Simulation summary

According to DFT (PBEsol), ordered Al$_{0.75}$Ga$_{0.25}$ (Pm$\bar{3}$m, No. 221) has a volume of 16.4 Å³/atom. At the PBEsol+D3(BJ) level, BiSbSe2Te (P21/m) (at 2 GPa) shows a volume of 26.8 Å³/atom. According to MACE-MPA-0+D3(BJ) (machine-learned potential), Mg$_2$PbSe$_3$ (C2/m, No. 12) has a volume of 22.9 Å³/atom. According to DFT (PBEsol), B20 GeRu (P2$_1$3, No. 198) has a volume of 14.1 Å³/atom. According to r2SCAN+rVV10, S$_2$Se$_4$Sn$_2$Ti (P$\bar{3}$m1, No. 164) has a volume of 24.0 Å³/atom. According to r2SCAN meta-GGA, ordered SnS$_{0.25}$Te$_{0.75}$ (R$\bar{3}$m, No. 166) has a volume of 30.2 Å³/atom. According to MACE-MPA-0 (machine-learned potential), NbTe (P-6m2) has a volume of 20.9 Å³/atom. At the DFT (PBEsol) level, Ir$_3$Li$_3$Si$_2$SnTi$_3$ (Imm2, No. 44) shows a volume of 13.7 Å³/atom.